compound, symmetry, case, functional, remark, result
"polar orthorhombic (Pca21) Hf0.5Zr0.5O2 with La on 6.25% of the cation sites, Ti on 3.12% of the cation sites and compensating vacancies on 1.56% of the O sites", -, "stress-free, one quasi-random Zr15Hf14La2TiO63 cell, uniform polarization reversal with the polar and spacer layers swapping roles", r2SCAN+rVV10, -, cell volume per cation at the saddle point 34.08 Å³; calculated energy gap (at the transition state) 3.6 eV
"(Sc + Sb)-doped rutile TiO2 (8-f.u. cell, Ti sites substituted with 2 Sc and 2 Sb)", -, "stress-free C2/m cell, most stable atomic arrangement found", r2SCAN+rVV10, not checked against measurements, O contribution to the valence band maximum 0.99; Ti character of the CBM 0.56; O character of the CBM 0.19; Sb character of the CBM 0.17; Sc character of the CBM 0.08
gaseous AsF2Br⁺, -, "doublet, cation of: bromodifluoroarsine", ωB97X-D3(BJ), -, stockholder (Hirshfeld) charge on As 0.80 e; Hirshfeld (stockholder) charge of each F atom -0.06 e; stockholder (Hirshfeld) charge on Br 0.32 e; Hirshfeld Nα − Nβ for the As atom 0.46; Hirshfeld spin population per F atom 0.09; Hirshfeld Nα − Nβ for the Br atom 0.35
bare Co(0001), -, "reacted MoF6 (split into F5Mo (on Co) and F (on Co)), coverage 1.19 per nm²", r2SCAN on r2SCAN+rVV10 geometries, other products may be lower, work function after adsorption 5.79 eV
the gas-phase dissociative electron attachment e⁻ + ZrCl(OMe)2 → Zr(OMe)2 + Cl⁻, -, -, r2SCAN-D4//ωB97X-D3(BJ), not checked against measurements; a ground state's spin is unsure, thermochemical threshold at 0 K 1.96 eV
wurtzite AlN with Sc on 41.7% of the cation sites, -, "(0001) film at -1% biaxial strain, one quasi-random Al28Sc20N48 cell, single domain", r²SCAN, not checked against measurements; functionals disagree widely, "effective piezoelectric coefficient d33,f of a clamped film along the film normal 11.09 pm/V"
clean C54-TiSi2(001), -, "MoO2Cl2 adsorbed on a full inhibitor layer of aniline (bound by aniline → C6H6N* + H*; 4.5 per nm²), less one molecule per cell,, supercell area of 1.57 nm²", transition-state theory on optB88-vdW//r2SCAN+rVV10, not checked against measurements; the slab has a lower form; with estimated vibrations, molecular desorption activation energy from the local Arrhenius slope at 400 °C 1.14 eV; log10 of the rate coefficient for molecular desorption in s⁻¹ at 250 °C 8.2; log10 of the rate coefficient for molecular desorption in s⁻¹ at 400 °C 10.7; log10 of the rate coefficient for molecular desorption in s⁻¹ at 550 °C 12.2
"stepped Si(001)-2x1:Cl surface, SB steps, rebonded edge structure", -, "reaction Si2H6(g) + Cl* → SiH3* + SiH3Cl(g) (exchange with a surface group; the two bonds swap partners) at a surface Si atom that is rebonded to a step, surface supercell of 4.73 nm²", transition-state theory on HSE06-D3(BJ)//r2SCAN+rVV10 with a ωB97M-V cluster correction, not checked against measurements, "log10[k(800 °C)/s⁻¹], starting from the adsorbed state 0.9; log10[k(1000 °C)/s⁻¹], starting from the adsorbed state 2.6"
tetragonal (P42/nmc) Hf0.5Zr0.5O2 with Al on 6.25% of the cation sites and W on 3.12% of the cation sites, -, "stress-free, one quasi-random Zr15Hf14Al2WO64 cell", r²SCAN, "not checked against measurements; the tetragonal cell is distorted, and is tetragonal only on average; the cell is held, and may deform if free", orientationally averaged ε∞ 4.81
adatom of H on free-standing monolayer WS2 (2H) under 2% biaxial tension, -, -, r2SCAN+rVV10 + SOC, the same atoms are lower as another defect; such values missed their lab check, (+/0) charge transition level above the VBM 0.86 eV; (+/0) charge transition level below the CBM 0.57 eV; ε(+1/0) − E_vac -4.93 eV
C, Fd-3m, "V on C's site, charge +1, V relaxed off the site, no free-carrier scattering, 1e20 defects/cm³", HSE06 (partly with r2SCAN force constants) + T-matrix and Boltzmann transport, "the same calculation in r2SCAN missed its lab check on dopants that give free carriers; from a small supercell, whose images affect the defect strongly", κph at 300 K for a 20 nm phonon-boundary scattering length 60.4 W m⁻¹ K⁻¹; κph at 300 K for a 100 nm phonon-boundary scattering length 151 W m⁻¹ K⁻¹; κph at 300 K for a 1000 nm phonon-boundary scattering length 285 W m⁻¹ K⁻¹
gas-phase reaction CH3CHCCCH2 → CH2CCCCH2 + H2, -, -, CCSD(T)//PBE0-D3(BJ), not checked against measurements, reaction enthalpy at 298 K 158.5 kJ mol⁻¹
*HCOOH → *HCOO + *H on Mo(110) predosed with oxygen to 6.2 atoms nm⁻², -, A = 1.12 nm², optB88-vdW//rev-vdW-DF2, "the same calculation in rev-vdW-DF2 missed its lab check on clean surfaces' barriers; the barrier may be too high, as the path starts above the reactants' lowest state", "reverse barrier height, Eb,rev, from products at infinite separation on the surface 1.64 eV; ETS(covered) − ETS(clean), both relative to the gas phase 0.35 eV"
bare Ru(0001), -, "tetrakis(dimethylamido)hafnium adsorbed on a full inhibitor layer of trimethoxy(propyl)silane (bound by Si(nPr)(OMe)3 → SiC6H15O3* + ½ H2; 1.9 per nm²), 1.57 nm² cell, gas at 10 Pa", transition-state theory on optB88-vdW//r2SCAN+rVV10, not checked against measurements; with estimated vibrations, "log10 of the equilibrium fractional coverage by the intact molecule at 250 °C, ignoring reactions -6.9"
wurtzite AlN doped with 16.7% B on the cation sites, -, "(0001) monodomain film, in-plane biaxial strain +1%, a single quasi-random Al40B8N48 configuration", GGA-PBEsol, the same calculation in r2SCAN+rVV10 missed its lab check, "effective piezoelectric coefficient d33,f of a clamped film along the film normal 4.69 pm/V"
amorphous InGaZnO4 of low density (5.24 g/cm³), -, "In atom (bonded to 5 O at 2.08 to 2.31 Å), defect-free, quenched sample 6", LAK on r2SCAN geometries, "such values missed their lab check, which had only other elements; a learned potential made the glass", C_Q (e²qQ/h) of ¹¹⁵In 343 MHz
"dried amorphous SiO2, with strained, exposed Si and 1.4 free OH per nm²", -, "O atom (in C5HF6O2; bonded to C) of reacted hexafluoroacetylacetone (enol) (split into C5HF6O2 (on Si) and H (on O)), coverage 0.69 per nm²", r2SCAN+rVV10, "one small patch, and a learned potential made the glass; the surface is metastable, as it has a lower form; other products may be lower", r(O-C) 1.21 Å; z coordinate relative to the highest non-hydrogen atom of the slab without adsorbate 0.6 Å
vacuum-separated ZrO2 (100) slab containing 7 cation planes and constructed from the antipolar orthorhombic structure (space group Pbca), -, "Miller indices referred to a 10.1 × 5.3 × 5.1 Å cell, clean surface", r2SCAN+rVV10, not checked against measurements, "avg. O bond length (O CN = 2, higher-E_vac side) 2.05 Å; average Bader charge of O bonded to 2 cations at the surface with the higher vacuum level -1.27 e; avg. O bond length (O CN = 3, higher-E_vac side) 2.12 Å; average Bader charge of O bonded to 3 cations at the surface with the higher vacuum level -1.34 e; avg. O bond length (O CN = 4, higher-E_vac side) 2.26 Å; average Bader charge of O bonded to 4 cations at the surface with the higher vacuum level -1.36 e"
monoclinic HfO2, P21/c, "Mn on Hf's site, charge +1, spin 2, about C1 symmetry, nucleus: O with 1 Mn at 1.84 Å and 2 Hf at 2.09 to 2.15 Å, 1.84 Å from the atom with the most spin", HSE, the ground state is unsure, ¹⁷O HFC principal value Aii (lowest in magnitude) -1.93 MHz; ¹⁷O principal hyperfine coupling constant (middle by magnitude) -3.74 MHz; principal component of A(¹⁷O) with the largest absolute value 8.28 MHz; A_iso^core(¹⁷O) 0.20 MHz
B- and P-doped silica glass with B:P:Si = 3:2:14 (simulated as Si28B6P4O75), -, "reaction P-O + HF → P-F + H-O of one molecule with one P-O bond, at one 1.57 Å bond picked for a low transition state and for a low product, with the attacked P bonded to 4 O, and the leaving O to 1 P and 1 Si at an angle of 151° to the bond", r2SCAN on r2SCAN+rVV10 geometries, "barely checked against measurements; the glass is a bond-switching model; other bonds change too; probably about 0.2 eV too low, to judge by coupled cluster on molecules; the highest of 2 saddles; the H passes by way of another atom; a higher saddle may lie on the way", barrier height ΔE‡ relative to the infinitely separated molecule and glass 0.47 eV; Ea (from the molecule's lowest state next to the bond) 1.02 eV
gaseous Mo(SiMe3)F5, -, name: pentafluoro(trimethylsilyl)molybdenum, ωB97X-D3(BJ), the neutral has a lower form, stockholder (Hirshfeld) charge on Mo 0.92 e; Hirshfeld charge on the trimethylsilyl ligand 0.21 e; lowest Hirshfeld partial charge on any F atom -0.24 e; most positive Hirshfeld charge on a single F atom -0.20 e
single Ni adatom on free-standing pristine monolayer 1H-WSe2 under 6% biaxial tensile strain, -, -, r2SCAN+rVV10, not checked against measurements, out-of-plane migration barrier through the layer from the landing site 0.83 eV
tungsten silicide WSi2, "I4/mmm, no. 139", "C11b phase, under uniaxial compressive stress along [110]", r²SCAN, -, compressive true stress σ_true at 12% compressive strain 76.5 GPa; compressive true stress σ_true at 14% compressive strain 89.6 GPa
gaseous BMe2(NSi2H6), -, NSi2H6: disilylamido, PBE0-D3(BJ), -, r(B-C) between the central atom and the ligand 1.577 Å; r(B-N) between the central atom and the ligand 1.434 Å; IAO partial charge of the central B atom 0.37 e; q(B) of the central atom from Bader analysis 2.08 e